[a collision-limit estimate on ωB97M(2)//PBE0-D3(BJ)] the gas-phase reaction NH3 → NH2 + H (remark: not checked against measurements): log10(k∞,max/s⁻¹) at 200 °C = -32.9, log10(k∞,max/s⁻¹) at 300 °C = -24.2, log10(k∞,max/s⁻¹) at 400 °C = -18.1
[a collision-limit estimate on ωB97M(2)//PBE0-D3(BJ)] gas-phase reaction GaPhCl2 → GaCl2 + Ph (remark: not checked against measurements): log10(k∞,max/s⁻¹) at 200 °C = -21.0, log10(k∞,max/s⁻¹) at 300 °C = -13.9, log10(k∞,max/s⁻¹) at 400 °C = -8.9
[a collision-limit estimate on r2SCAN-D4//PBE0-D3(BJ)] gas-phase reaction IrCl4 → IrCl3 + Cl (remark: not checked against measurements; a ground state's spin is unsure): log10(k∞,max/s⁻¹) at 200 °C = -12.0, log10(k∞,max/s⁻¹) at 300 °C = -6.9, log10(k∞,max/s⁻¹) at 400 °C = -3.4
[a collision-limit estimate on ωB97M(2)//PBE0-D3(BJ)] gas-phase reaction SnMe3F → SnMe3 + F (remark: not checked against measurements): log10(k∞,max/s⁻¹) at 200 °C = -40.3, log10(k∞,max/s⁻¹) at 300 °C = -30.3, log10(k∞,max/s⁻¹) at 400 °C = -23.2
[a collision-limit estimate on ωB97M-V//PBE0-D3(BJ)] gas-phase reaction MoO2Cl2(OMe2) → MoO2Cl2 + Me2O (remark: not checked against measurements): log10(k∞,max/s⁻¹) at 200 °C = 12.8
[a collision-limit estimate on PBE0-D3(BJ)] the gas-phase reaction ZrCl3(OSiH3) → ZrCl3 + OSiH3 (remark: not checked against measurements): log10(k∞,max/s⁻¹) at 200 °C = -40.6, log10(k∞,max/s⁻¹) at 300 °C = -30.2, log10(k∞,max/s⁻¹) at 400 °C = -22.9
[a collision-limit estimate on ωB97M-V//PBE0-D3(BJ)] gas-phase reaction SiH2Cl2 → SiH2Cl + Cl (remark: not checked against measurements): log10(k∞,max/s⁻¹) at 200 °C = -34.3, log10(k∞,max/s⁻¹) at 300 °C = -25.4, log10(k∞,max/s⁻¹) at 400 °C = -19.0
[a collision-limit estimate on CCSD(T)//PBE0-D3(BJ)] the gas-phase reaction SnH3(iPr) → SnH3 + iPr (remark: not checked against measurements): log10(k∞,max/s⁻¹) at 200 °C = -9.8, log10(k∞,max/s⁻¹) at 300 °C = -4.9, log10(k∞,max/s⁻¹) at 400 °C = -1.4
[a collision-limit estimate on ωB97M(2)//PBE0-D3(BJ)] gas-phase reaction Pt(PF3)4 → Pt(PF3)3 + PF3 (remark: not checked against measurements): log10(k∞,max/s⁻¹) at 200 °C = 7.5, log10(k∞,max/s⁻¹) at 300 °C = 9.9, log10(k∞,max/s⁻¹) at 400 °C = 11.6
[a collision-limit estimate on r2SCAN-D4//PBE0-D3(BJ)] gas-phase reaction [Bi(OEt)3]2 → 2 Bi(OEt)3 (remark: not checked against measurements): log10(k∞,max/s⁻¹) at 200 °C = 11.5
[a collision-limit estimate on PBE0-D3(BJ)] gas-phase reaction Zn(CF3)Cl → ZnCl + CF3 (remark: not checked against measurements): log10(k∞,max/s⁻¹) at 200 °C = -12.2, log10(k∞,max/s⁻¹) at 300 °C = -6.9, log10(k∞,max/s⁻¹) at 400 °C = -3.2
[a collision-limit estimate on CCSD(T)//PBE0-D3(BJ)] gas-phase reaction GeH3Br → GeH3 + Br (remark: not checked against measurements): log10(k∞,max/s⁻¹) at 200 °C = -21.0, log10(k∞,max/s⁻¹) at 300 °C = -14.5, log10(k∞,max/s⁻¹) at 400 °C = -9.9